First-principles data

Calculations on Co migration by the vacancy mechanism in TaN (P-6m2) (on N's site, paired with a vacancy of N, rich limits set by the pure elements or spontaneous vacancies, ignoring other compounds) with RPBE on r²SCAN geometries (remark: the same calculation in r2SCAN missed its lab check; a lower path may be missing; diffusion in real samples may be far faster) yield an activation energy of diffusion with equilibrium vacancies, Ta-rich of 4.21 eV and an activation energy of diffusion with equilibrium vacancies, N-rich of 6.10 eV.